DFT results

Formula & Case & Method & Remark & d$_{min}$(Ti–I) [Å] & Longest Ti–I bond length [Å] & Shortest adsorbate–surface Ti–Si distance [Å] & max. Ti-Si bond length (adsorbate-substrate) [Å] & Shortest adsorbate–surface Ti–Co distance [Å] & max. Ti-Co bond length (adsorbate-substrate) [Å] \\
\hline
bare CoSi2(111), ending in a Si-Co-Si trilayer & Ti atom (in I3Ti; bonded to 3 I, and to 4 Si and 3 Co of the surface) of reacted TiI4 (split into I3Ti (on Co and Si) and I (on Co and Si)), coverage 0.91 per nm² & r2SCAN+rVV10 & other products may be lower & 2.63 & 2.99 & 2.50 & 2.87 & 2.67 & 2.83 \\